Compound, Symmetry, Case, Theory, Volume per atom [Å³/atom]
ordered Cd0.25Zn0.75S, #115, -, PBEsol, 20.5
Pb4CdS3Se2, I4mm, +1.5% biaxial strain in the (110) plane, r2SCAN, 27.4
Mo4Rh3Pt, Fmm2, -, r2SCAN, 14.6
BaCu2Al, R-3m, +1.5% uniaxial strain along [0001], LDA, 21.7
KNa2ZnH5, Immm, -1% biaxial strain in the (001) plane, PBEsol, 12.5
ZrV4W, F-43m, -, optB88-vdW, 15.2
Al4 As3 Ga1 P2, #119, -1.5% [110] uniaxial strain, r2SCAN, 21.8
Al2 Ca1 Ni3, #191, -, r2SCAN+rVV10, 14.8